DFT results

Q: What does r2SCAN give for Ti3NiC (Cmcm)?
A: The interband ε2 (3 eV) is 15 and the interband ε2 (5 eV) is 10.

Q: What does r2SCAN give for Ti₃RhIr₂ (Cmmm)?
A: The unscreened plasma energy of free electrons is 5.30 eV, the least unscreened plasma energy over polarisations is 4.68 eV, the lowest plasmon is 13.25 eV, the sunlight absorbed by an opaque piece is 42 %, the daylight through a 10 nm film is 16 % and the width of hyperbolic range is 0.00 eV.

Q: What does r2SCAN give for YRuF₆ (R-3)?
A: The magnetisation is 0.095 T.

Task: estimate the r²SCAN+rVV10 result for C8H32Mg2N2O24 (P-1).
Answer: electron mass (at 2° from a) 23 m_e